- amorphous HfO2/amorphous InGa3Zn2O8 heterostructure, Ga vacancy with added 3 H (charge 0; 2.5 Å into the amorphous InGa3Zn2O8 from the interface; nearest its centre are H at 1.0 Å, O at 1.2 Å and H at 1.4 Å) in a stack: PBEsol on HSE06 geometries (remark: atoms' shifts narrowly missed their lab check; one small model of the interface) initial-state shift in the 3d binding energy of one indium atom caused by the defect centered 3.2 Å away -0.06 eV, initial-state shift in the 2p binding energy of one zinc atom caused by the defect centered 3.3 Å away 0.05 eV, initial-state shift in the 2p binding energy of one gallium atom caused by the defect centered 3.3 Å away -0.30 eV, initial-state shift in the 1s binding energy of one oxygen atom caused by the defect centered 3.4 Å away 0.51 eV, initial-state shift in the 2p binding energy of one gallium atom caused by the defect centered 3.4 Å away 0.32 eV, initial-state shift in the 4f binding energy of one hafnium atom caused by the defect centered 3.5 Å away 0.03 eV
- amorphous Al2O3/amorphous InGaZnO4 heterostructure, O vacancy with 2 N in place of 2 O beside it (charge 0; 0.6 Å into the amorphous InGaZnO4 from the interface; nearest its centre are In at 1.5 Å, N at 1.8 Å and N at 1.8 Å) in a stack: PBEsol on HSE06 geometries (remark: atoms' shifts narrowly missed their lab check; one small model of the interface; includes a wider rearrangement of the stack) initial-state shift in the 3d binding energy of one indium atom caused by the defect centered 1.5 Å away 0.11 eV, initial-state shift in the 2p binding energy of one aluminum atom caused by the defect centered 2.3 Å away 0.17 eV, initial-state shift in the 1s binding energy of one oxygen atom caused by the defect centered 2.5 Å away 0.30 eV, initial-state shift in the 3d binding energy of one indium atom caused by the defect centered 2.5 Å away 0.13 eV, initial-state shift in the 2p binding energy of one gallium atom caused by the defect centered 2.7 Å away 1.18 eV, initial-state shift in the 1s binding energy of one oxygen atom caused by the defect centered 2.8 Å away 0.76 eV